DFT results

When trigonal Cu2ScInO4 (space group P-3m1, trigonal) is calculated with r²SCAN, the electron DOS mass m_de is 0.55 mₑ, the N_c at 300 K is 1e+19 cm⁻³, the CB1–CB2 separation is 2.36 eV, the effective hole mass is 2.7 mₑ, the hole density-of-states effective mass is 13 mₑ and the hole effective density of states (Nv) at 300 K is 1.2e+21 cm⁻³.
When monoclinic C4H14Cl2N2O (space group C2/c, monoclinic) is calculated with r2SCAN+rVV10, the electron DOS mass m_de is 0.76 mₑ, the N_c at 300 K is 1.7e+19 cm⁻³, the CB1–CB2 separation is 0.45 eV, the effective hole mass is 14 mₑ, the hole density-of-states effective mass is 16 mₑ and the hole effective density of states (Nv) at 300 K is 1.6e+21 cm⁻³.
When monoclinic Na4MgGe2S6 (space group C2, monoclinic) is calculated with r²SCAN, the electron DOS mass m_de is 1.9 mₑ, the N_c at 300 K is 6.4e+19 cm⁻³, the CB1–CB2 separation is 0.97 eV, the effective hole mass is 1.8 mₑ, the hole density-of-states effective mass is 4.0 mₑ and the hole effective density of states (Nv) at 300 K is 2e+20 cm⁻³.
We ran r²SCAN on orthorhombic AgCuSe (space group Cmcm, orthorhombic) and found that its electron DOS mass m_de is 0.49 mₑ, its N_c at 300 K is 8.7e+18 cm⁻³, its CB1–CB2 separation is 0.69 eV, its effective hole mass is 0.41 mₑ, its hole density-of-states effective mass is 0.70 mₑ and its hole effective density of states (Nv) at 300 K is 1.5e+19 cm⁻³.
When monoclinic Ac2Cu2O5 (space group C2/m, monoclinic) is calculated with r²SCAN, the electron DOS mass m_de is 12 mₑ, the N_c at 300 K is 1.1e+21 cm⁻³, the splitting between the lowest CB and the next like-spin CB is 0.39 eV, the effective hole mass is 1.1 mₑ, the hole density-of-states effective mass is 7.1 mₑ and the hole effective density of states (Nv) at 300 K is 4.7e+20 cm⁻³.
We ran r2SCAN+U on Ca2MnAl2Si4BO16 (space group P-1) and found that its electron DOS mass m_de is 19 mₑ, its N_c at 300 K is 2e+21 cm⁻³, its splitting between the lowest CB and the next like-spin CB is 0.00 eV, its hole density-of-states effective mass is 21 mₑ, its hole effective density of states (Nv) at 300 K is 2.4e+21 cm⁻³ and its energy separation to the next valence band of the same spin is 0.00 eV.
We ran r²SCAN on monoclinic Fe2Se3S (space group Pm, monoclinic) and found that its electron DOS mass m_de is 2.6 mₑ, its N_c at 300 K is 1.1e+20 cm⁻³, its CB1–CB2 separation is 0.02 eV, its effective hole mass is 0.91 mₑ, its hole density-of-states effective mass is 1.4 mₑ and its hole effective density of states (Nv) at 300 K is 4.1e+19 cm⁻³.
We ran r²SCAN on rhombohedral K2BaCd2H8 (space group R-3m, rhombohedral) and found that its electron DOS mass m_de is 1.8 mₑ, its N_c at 300 K is 6e+19 cm⁻³, its CB1–CB2 separation is 0.00 eV, its effective hole mass is 2.0 mₑ, its hole density-of-states effective mass is 8.3 mₑ and its hole effective density of states (Nv) at 300 K is 6e+20 cm⁻³.
We ran r2SCAN+U on Na2NiO3 (space group Fddd) and found that its electron DOS mass m_de is 5.4 mₑ, its N_c at 300 K is 3.2e+20 cm⁻³, its CB1–CB2 separation is 0.04 eV, its effective hole mass is 12 mₑ, its hole density-of-states effective mass is 16 mₑ and its hole effective density of states (Nv) at 300 K is 1.6e+21 cm⁻³.
When C16H14CoN2O5 (space group P-1) is calculated with r2SCAN+rVV10, the electron DOS mass m_de is 8.6 mₑ, the N_c at 300 K is 6.3e+20 cm⁻³, the splitting between the lowest CB and the next like-spin CB is 0.03 eV, the hole density-of-states effective mass is 23 mₑ, the hole effective density of states (Nv) at 300 K is 2.7e+21 cm⁻³ and the energy separation to the next valence band of the same spin is 0.01 eV.
When orthorhombic PbCdZnO4 (space group Imma, orthorhombic) is calculated with r²SCAN, the electron DOS mass m_de is 0.18 mₑ, the N_c at 300 K is 2e+18 cm⁻³, the CB1–CB2 separation is 2.24 eV, the effective hole mass is 2.3 mₑ, the hole density-of-states effective mass is 3.7 mₑ and the hole effective density of states (Nv) at 300 K is 1.8e+20 cm⁻³.
We ran r²SCAN on monoclinic RbNdBeF6 (space group P21/m, monoclinic) and found that its electron DOS mass m_de is 0.78 mₑ, its N_c at 300 K is 1.7e+19 cm⁻³, its CB1–CB2 separation is 0.24 eV, its effective hole mass is 14 mₑ, its hole density-of-states effective mass is 9.7 mₑ and its hole effective density of states (Nv) at 300 K is 7.6e+20 cm⁻³.
When SnReF6 (space group Fm-3m) is calculated with r²SCAN, the electron DOS mass m_de is 9.7 mₑ, the N_c at 300 K is 7.5e+20 cm⁻³, the splitting between the lowest CB and the next like-spin CB is 0.00 eV, the effective hole mass is 34 mₑ, the hole density-of-states effective mass is 30 mₑ and the hole effective density of states (Nv) at 300 K is 4.1e+21 cm⁻³.
We ran r2SCAN+rVV10 on triclinic C4N5S3 (space group P-1, triclinic) and found that its electron DOS mass m_de is 6.7 mₑ, its N_c at 300 K is 4.3e+20 cm⁻³, its splitting between the lowest CB and the next like-spin CB is 0.00 eV, its effective hole mass is 5.0 mₑ, its hole density-of-states effective mass is 6.9 mₑ and its hole effective density of states (Nv) at 300 K is 4.5e+20 cm⁻³.
We ran r2SCAN+rVV10 on monoclinic Sr2CaPbS4 (space group P2/m, monoclinic) and found that its electron DOS mass m_de is 0.64 mₑ, its N_c at 300 K is 1.3e+19 cm⁻³, its CB1–CB2 separation is 0.02 eV, its effective hole mass is 0.76 mₑ, its hole density-of-states effective mass is 0.82 mₑ and its hole effective density of states (Nv) at 300 K is 1.9e+19 cm⁻³.
When monoclinic Dy5(BO3)2F9 (space group C2/c, monoclinic) is calculated with r²SCAN, the electron DOS mass m_de is 1.1 mₑ, the N_c at 300 K is 2.9e+19 cm⁻³, the CB1–CB2 separation is 0.26 eV, the effective hole mass is 6.4 mₑ, the hole density-of-states effective mass is 11 mₑ and the hole effective density of states (Nv) at 300 K is 9e+20 cm⁻³.
We ran r²SCAN on rhombohedral ScAlCr2S6 (space group R3, rhombohedral) and found that its electron DOS mass m_de is 1.5 mₑ, its N_c at 300 K is 4.8e+19 cm⁻³, its splitting between the lowest CB and the next like-spin CB is 0.45 eV, its opposite-spin CB edge relative to the overall CB minimum is 0.53 eV, its effective hole mass is 1.6 mₑ and its hole density-of-states effective mass is 0.99 mₑ.
We ran r2SCAN+rVV10 on tetragonal BaAgPS4 (space group I-4, tetragonal) and found that its electron DOS mass m_de is 5.0 mₑ, its N_c at 300 K is 2.8e+20 cm⁻³, its CB1–CB2 separation is 0.61 eV, its effective hole mass is 2.3 mₑ, its hole density-of-states effective mass is 6.1 mₑ and its hole effective density of states (Nv) at 300 K is 3.8e+20 cm⁻³.
We ran r2SCAN+rVV10 on rhombohedral BaCaPBr (space group R3m, rhombohedral) and found that its electron DOS mass m_de is 1.2 mₑ, its N_c at 300 K is 3.2e+19 cm⁻³, its CB1–CB2 separation is 1.96 eV, its effective hole mass is 3.7 mₑ, its hole density-of-states effective mass is 6.6 mₑ and its hole effective density of states (Nv) at 300 K is 4.3e+20 cm⁻³.
When orthorhombic BeAsH (space group Pmc21, orthorhombic) is calculated with r²SCAN, the electron DOS mass m_de is 0.17 mₑ, the N_c at 300 K is 1.8e+18 cm⁻³, the CB1–CB2 separation is 2.66 eV, the effective hole mass is 0.53 mₑ, the hole density-of-states effective mass is 0.68 mₑ and the hole effective density of states (Nv) at 300 K is 1.4e+19 cm⁻³.
When tetragonal Ba2CuF6 (space group I4/mmm, tetragonal) is calculated with r²SCAN, the electron DOS mass m_de is 7.0 mₑ, the N_c at 300 K is 4.6e+20 cm⁻³, the splitting between the lowest CB and the next like-spin CB is 3.79 eV, the effective hole mass is 1.8 mₑ, the hole density-of-states effective mass is 3.5 mₑ and the hole effective density of states (Nv) at 300 K is 1.6e+20 cm⁻³.
When trigonal SrSn(SO4)2 (space group P-3, trigonal) is calculated with r²SCAN, the electron DOS mass m_de is 6.8 mₑ, the N_c at 300 K is 4.4e+20 cm⁻³, the CB1–CB2 separation is 0.78 eV, the effective hole mass is 2.6 mₑ, the hole density-of-states effective mass is 3.6 mₑ and the hole effective density of states (Nv) at 300 K is 1.7e+20 cm⁻³.
We ran r2SCAN+rVV10 on monoclinic C18H15N3O (space group P21, monoclinic) and found that its electron DOS mass m_de is 5.3 mₑ, its N_c at 300 K is 3.1e+20 cm⁻³, its CB1–CB2 separation is 0.08 eV, its effective hole mass is 18 mₑ, its hole density-of-states effective mass is 8.1 mₑ and its hole effective density of states (Nv) at 300 K is 5.8e+20 cm⁻³.
We ran r²SCAN on sillimanite-type LiZn(SO4)F and found that its electron DOS mass m_de is 0.54 mₑ, its N_c at 300 K is 9.9e+18 cm⁻³, its CB1–CB2 separation is 1.41 eV, its effective hole mass is 1.9 mₑ, its hole density-of-states effective mass is 3.9 mₑ and its hole effective density of states (Nv) at 300 K is 1.9e+20 cm⁻³.
When Ba2AuAs (space group Fm-3m) is calculated with r2SCAN+rVV10, the electron DOS mass m_de is 0.82 mₑ, the N_c at 300 K is 1.9e+19 cm⁻³, the CB1–CB2 separation is 0.82 eV, the effective hole mass is 0.33 mₑ, the hole density-of-states effective mass is 1.6 mₑ and the hole effective density of states (Nv) at 300 K is 5.1e+19 cm⁻³.
We ran r²SCAN on 4H-AlN and found that its electron DOS mass m_de is 0.94 mₑ, its N_c at 300 K is 2.3e+19 cm⁻³, its CB1–CB2 separation is 0.61 eV, its effective hole mass is 1.4 mₑ, its hole density-of-states effective mass is 2.3 mₑ and its hole effective density of states (Nv) at 300 K is 8.5e+19 cm⁻³.
When CuGa2AsS2 (space group I-4m2) is calculated with r²SCAN, the electron DOS mass m_de is 0.12 mₑ, the N_c at 300 K is 1e+18 cm⁻³, the CB1–CB2 separation is 1.75 eV, the effective hole mass is 0.67 mₑ, the hole density-of-states effective mass is 1.5 mₑ and the hole effective density of states (Nv) at 300 K is 4.4e+19 cm⁻³.
We ran r2SCAN+rVV10 on C12H16N2NiO8 (space group P-1) and found that its electron DOS mass m_de is 11 mₑ, its N_c at 300 K is 8.6e+20 cm⁻³, its splitting between the lowest CB and the next like-spin CB is 0.00 eV, its opposite-spin CB edge relative to the overall CB minimum is 0.02 eV, its effective hole mass is 10 mₑ and its hole density-of-states effective mass is 6.8 mₑ.
When Cs2TiP4O13 (space group P-1) is calculated with r²SCAN, the electron DOS mass m_de is 11 mₑ, the N_c at 300 K is 9.7e+20 cm⁻³, the CB1–CB2 separation is 0.00 eV, the hole density-of-states effective mass is 26 mₑ, the hole effective density of states (Nv) at 300 K is 3.3e+21 cm⁻³ and the energy separation ΔE to the next valence band is 0.00 eV.
We ran r2SCAN+rVV10 on KCu2AsBr6 (space group R-3) and found that its electron DOS mass m_de is 2.1 mₑ, its N_c at 300 K is 7.4e+19 cm⁻³, its CB1–CB2 separation is 0.35 eV, its effective hole mass is 5.7 mₑ, its hole density-of-states effective mass is 14 mₑ and its hole effective density of states (Nv) at 300 K is 1.3e+21 cm⁻³.
We ran r2SCAN+rVV10 on triclinic C4H12O14P2Zn (space group P-1, triclinic) and found that its electron DOS mass m_de is 3.8 mₑ, its N_c at 300 K is 1.9e+20 cm⁻³, its CB1–CB2 separation is 0.75 eV, its effective hole mass is 4.8 mₑ, its hole density-of-states effective mass is 5.0 mₑ and its hole effective density of states (Nv) at 300 K is 2.8e+20 cm⁻³.
We ran r2SCAN+rVV10 on triclinic C12H13N7O3 (space group P-1, triclinic) and found that its electron DOS mass m_de is 8.5 mₑ, its N_c at 300 K is 6.2e+20 cm⁻³, its CB1–CB2 separation is 0.01 eV, its effective hole mass is 7.4 mₑ, its hole density-of-states effective mass is 6.3 mₑ and its hole effective density of states (Nv) at 300 K is 3.9e+20 cm⁻³.